Simulation summary

| Crystal | Symmetry | System | Theory | Result | measured |
|---|---|---|---|---|---|
| kesterite Cu2ZnSiSe4 | - | - | DFT (r2SCAN) | theoretical density 5.28 g/cm3; energy relative to competing phases -2 meV/atom; crystal binding energy relative to isolated atoms 3.50 eV per atom | Cu2ZnSiSe4 (Pmn21): density = 5.25 g/cm³ |
| HfPtSn | F-43m | - | DFT (r2SCAN) | theoretical density 12.81 g/cm3; energy relative to competing phases -231 meV/atom; crystal binding energy relative to isolated atoms 6.19 eV per atom | - |
| KPtSi2P | I4mm | (001) facet | DFT-PBEsol | surface energy σ 0.6 J m-2 | - |
| TlPbZrNbO6 | R3m | - | DFT (r2SCAN) | G 51 GPa; elastic modulus 135 GPa | - |